Computed values

AlMe3 adsorbed on bare β-Ga2O3(010), coverage 0.73 per nm², reacted: split into AlC2H6 (on Ga and O) and CH3 (on Ga), 1 Al-C bond opened; RPBE-D3//r2SCAN+rVV10 (remark: not checked against measurements; counts from the monomer, though the vapour can be largely dimers; the surface is metastable, as it has a lower form; other products may be lower); reactive adsorption energy from the gas (negative if exothermic) -4.09 eV